Tl3Ge2Cl7 [I4/mmm, no. 139] by r²SCAN + SOC → valence spin splitting 0.00 meV, valence spin splitting coefficient α 0.00 eV Å, conduction spin splitting 0.00 meV, conduction spin splitting coefficient α 0.00 eV Å
Sr8NiRh2 [P-1] by r2SCAN → volume 39.4 Å³ per atom
KCuCrSe3 [P2_1/m, no. 11] by HSE06 → theoretical band gap 0.00 eV
RbAgInBr6 [C2] by r²SCAN+rVV10 → energy above hull 62 meV/atom, cohesive energy 2.69 eV/atom, density 4.19 g/cm³